Calculated properties

Formula, Case, Functional, Mean Si–O distance (defect Si to 4 O neighbours) [Å]
monoclinic HfO2, "complex of an O vacancy and a Si-for-Hf substitution, q = +2, at one 3-coordinate O site and one 4-coordinate O site, point group C1", PBEsol at r2SCAN's lattice, 1.696